gas-phase dissociative electron attachment e⁻ + BH(NEt2) → B(NEt2) + H⁻; B2GP-PLYP-D3(BJ)//ωB97X-D3(BJ) (remark: not checked against measurements); thermochemical onset at 0 K: 2.49 eV
reaction chain-C6* → CCCCC* + C* on Co/Si-terminated CoSi(100), chain-C6: a chain of bare carbon atoms; r2SCAN+rVV10//rev-vdW-DF2 (remark: not checked against measurements; the surface itself rearranges; the slab's lower magnetic state isn't used); reaction energy with each species adsorbed separately: 0.91 eV
gas-phase addition of N<sub>2</sub>H<sub>4</sub> to MoOCl<sub>4</sub> to form Mo(NH<sub>2</sub>NH)(OH)Cl<sub>4</sub>; transition-state theory with Eckart tunneling on CCSD(T)//ωB97X-D3(BJ) (remark: not checked against measurements; may be far slower at low pressure; its basis overbinds saddles with such heavy atoms, so the barrier is probably too low); decadic logarithm of the reaction rate constant in cm³ per molecule per second at 100 °C in the high-pressure limit: -20.2; decadic logarithm of the reaction rate constant in cm³ per molecule per second at 200 °C in the high-pressure limit: -19.3; decadic logarithm of the reaction rate constant in cm³ per molecule per second at 300 °C in the high-pressure limit: -18.6; decadic logarithm of the reaction rate constant in cm³ per molecule per second at 400 °C in the high-pressure limit: -18.0
amorphous In-Ga-Zn oxide (In:Ga:Zn = 10:1:1), O atom (bonded to 3 In; 2.76 Å from the defect) at interstitial H (charge -1; as a hydroxyl; nearest metals In at 2.4 Å, In at 2.5 Å, In at 2.6 Å, In at 2.7 Å and In at 2.9 Å); LAK on r2SCAN geometries (remark: such values missed their lab check; a learned potential made the glass; the structure isn't a minimum in HSE06; it may ionize in a larger cell; metals trap two of the electrons, and in HSE06 such forms are almost never as stable as charge +1; includes a lasting rearrangement of the glass); ¹⁷O quadrupolar coupling constant C_Q: 5.21 MHz
tetragonal (P42/nmc) Hf0.5Zr0.5O2 with Gd on 6.25% of the cation sites and compensating vacancies on 1.56% of the O sites, clamped to the polar phase's (111) plane at +3% biaxial strain, in its own lowest orientation, one quasi-random Hf15Zr15Gd2O63 cell; HSE06 on r2SCAN+rVV10 geometries (remark: not checked against measurements; the tetragonal cell is distorted, and is tetragonal only on average; 4f levels left out); offset of the highest occupied level from that of the polar Pca2_1 film, aligned at the anions: -0.02 eV; conduction-band offset relative to the polar Pca21 film (anion-aligned): 0.50 eV
the reaction SiH3Br* → SiH2Br* + H* on Si-terminated C54-TiSi2(111); rev-vdW-DF2 (remark: the saddle is mainly another motion than the bond's breaking); breaking Si-H bond distance at the TS: 1.71 angstrom; rigid-slab imaginary frequency at the first-order saddle point, given as a positive number: 37 1/cm; q<sub>Bader</sub>(ads) at the TS: -0.47 e; change in forward activation energy on including zero-point energy: -0.05 eV
alpha-alumina in R-3c, rhombohedral, complex formed by Cl at the O position and an Al vacancy defect, charge -2, atom: Cl with 3 Al at 2.17 to 2.31 Å and 7 O at 2.69 to 2.78 Å, part of the defect; r2SCAN meta-GGA; net Bader charge on Cl in the ground state: -0.84 e
Mo<sub>3</sub>Al in Pm-3n, cubic, substitutional H (H_Mo) in the off-centre configuration; r2SCAN meta-GGA (remark: not checked against measurements); formation energy above that of the most favorable H site, at the Mo-rich extreme where the formation energy of a native defect falls to zero: 2.84 eV; formation energy above that of the most favorable H site, at the Al-rich extreme where the formation energy of a native defect falls to zero: 2.15 eV; relative formation energy of H (most stable site = 0) at chemical potentials midway between the two limits: 2.49 eV
anatase cell of 8 TiO<sub>2</sub> units with 6 of its titanium atoms replaced by hafnium, one SQS realization, zero-stress geometry, s.g. C2/m; r2SCAN+rVV10 (remark: not checked against measurements); O-projected weight of the valence band edge: 0.97; titanium character of the conduction-band-edge states: 0.81; hafnium character of the conduction-band-edge states: 0.15
gas-phase reaction Zr(MeCp)2Me(OMe) → Zr(MeCp)2(OMe) + Me; PBE0-D3(BJ); Zr-C internuclear distance to the outgoing ligand in the undissociated reactant: 2.281 angstrom; total Wiberg-Mayer bond index to the leaving ligand: 0.82; relaxed force constant of the bond that breaks: 157 N/m; QTAIM charge of the leaving ligand in the reactant: -0.54 e; unrelaxed electronic dissociation energy: 315 kJ mol⁻¹
amorphous InGaZnO4 of low density (5.24 g/cm³), O atom (neighbours Ga at 1.83 Å (which has 4 O), In at 2.08 Å (5 O), Zn at 2.18 Å (4 O), In at 2.36 Å (6 O)), defect-free, quenched sample 3, 1 eV broadening, energy scale calibrated to ZnO's measured peak; r2SCAN with a full core hole (remark: not checked against measurements; a learned potential made the glass); peak absorption cross section at the oxygen K edge (1st peak out of 3): 0.86 Mb; O K-edge XAS peak cross-section (peak 2 of 3): 0.83 Mb; O K-edge absorption cross section at the 3rd of 3 peaks: 0.40 Mb
amorphous multicomponent oxide with In, Ga and Zn cations in a mole ratio of 2:1:3, O atom (bonded to 3 In and 1 Zn at 2.01 to 2.37 Å), non-defective cell, melt-quench realization 2; r2SCAN with semicore states (remark: such values missed their lab check; a learned potential made the glass); ¹⁷O quadrupolar coupling constant C_Q: 2.37 MHz